Crystal & Space group & Case & Theory & Remark & Result \\
\hline
TiAu4 & I4/m & +2.4% biaxial strain in the (110) plane, other dimensions held & DFT-r2SCAN & - & lowest optical-branch frequency at the BZ center (negative for an imaginary mode) 54.40 cm⁻¹ \\
TiGeO4 & I-4m2 & - & DFT-r2SCAN & - & largest normal-mode wavenumber at the simulation cell's Brillouin-zone center 833.4 cm⁻¹; mixing energy relative to TiO2 and GeO2 in the I41/amd structure 14.78 meV atom⁻¹ \\
WMoRuPt & Ama2 & - & DFT-PBEsol & without LO-TO splitting & top zone-centre optical mode 256 cm⁻¹ \\
Pd5Au2Cu & I4/mmm & - & HSE12 & - & calculated energy band gap 0.0 eV \\
ordered Mg0.8Zn0.2O & I4/mmm & at 12 GPa & PBEsol+D3(BJ) & - & calculated energy band gap 3.2 eV \\
K2PbGeBr6 & R3 & at 3 GPa & DFT-r2SCAN & - & lowest optical-branch frequency at the BZ center (negative for an imaginary mode) 22.77 cm⁻¹ \\
ordered GaAlTe0.5S1.5Se & P1 & - & DFT-PBEsol & - & formation energy per atom -0.7 eV atom⁻¹ \\
RuPdAl2 & Fm-3m & - & revTPSS & - & formation energy per atom -0.8 eV atom⁻¹ \\
NbV3W2 & P3m1 & - & PET-MAD-S 1.6 (machine-learned potential) & - & Hill shear modulus 51.28 GPa; Hill Young's modulus E_H 140.0 GPa; largest normal-mode wavenumber at the simulation cell's Brillouin-zone center 258.5 cm⁻¹; mixing energy relative to V2W and Nb2W in the P-3m1 structure 27.39 meV atom⁻¹; Hill-averaged Poisson ratio 0.365; longitudinal wave speed c_L in a polycrystal 4.654 km s⁻¹ \\
chalcopyrite zinc tin nitride & - & -0.5% biaxial strain in the (001) plane & DFT-r2SCAN & - & elastic strain energy 0.364 meV atom⁻¹; avg. in-plane stress (+ = tension) -0.870 GPa \\
YTl2BiSe4 & P2/m & - & DFT-PBEsol & - & bulk modulus B 44 GPa \\
Zr3MoCN3 & Amm2 & - & PBEsol+DMFT & - & maximum long-time d-shell magnetic moment in the paramagnetic phase 0.260 μB; largest instantaneous d-shell moment m_inst 1.707 μB; quasiparticle mass enhancement 1.154 \\